DFT results

1. Ir₂ThGe₂ (P4/nmm, no. 129): DFT (r2SCAN) λ at the reflectance dip 550 nm, reflectivity at the dip 43 %
2. VCeRbO₅ (C2/c, no. 15): DFT (r2SCAN) shortest V–O bond length 1.71 Å, shortest Ce–O bond length 2.10 Å, shortest Rb–O bond length 2.75 Å
3. IrRhTi₂ (Cmmm, no. 65): DFT (r2SCAN) theoretical bandgap 0.0 eV
4. PuNa₂O₄ (Pbam, no. 55): r²SCAN+U theoretical bandgap 1.3 eV
5. SnSc₆Te₅ (C2/m, no. 12): r²SCAN+rVV10 L* value 65, a* (CIELAB colour) -1, color parameter b* 5, chroma in the CIE L*a*b* colour space 5
6. CsVO(SO4)2 (P21/c): hybrid DFT (HSE06) theoretical smallest direct gap 3.34 eV, theoretical fundamental gap including spin–orbit effects 3.34 eV
7. Al₄RhCaSi₂ (P4/mmm, no. 123): DFT (r2SCAN) mean interband ε″ (800–2500 nm) 24
8. β-silicon nitride (P6₃/m, no. 176): DFT (r2SCAN) V_zz(Si) 0.95 ×10²¹ V/m², asymmetry parameter of the electric field gradient at Si 0.44